- Er$_2$Cu$_3$In$_5$(010) surface in Cmc2$_1$: r²SCAN (remark: on (010), next to Er and In) barrier to splitting gaseous H2 in r2SCAN 0.524 eV, barrier to splitting adsorbed H2 in r2SCAN 0.64 eV, transition-state energy for splitting H2 in r2SCAN 0.52 eV, energy of H2's fragments side by side in r2SCAN 0.01 eV
- ZrNiGe in Pnma, (101) surface: the study of a molecule's splitting in DFT (r²SCAN, on a path from the gas that only a learned potential relaxed) (remark: on (101)) barrier to splitting gaseous H2 in r2SCAN 0 eV
- MoBe$_{12}$(101) surface in I4/mmm: r²SCAN (remark: on the first side of (101), with the saddle 0.87 eV below the gas) barrier to splitting gaseous H2 in r2SCAN 0 eV
- ZnTe(110) surface: r²SCAN (remark: on (110), next to Te and Zn) barrier to splitting gaseous H2 in r2SCAN 1.26 eV, energy of H2's fragments side by side in r2SCAN 1.14 eV, transition-state energy for splitting H2 in r2SCAN 1.26 eV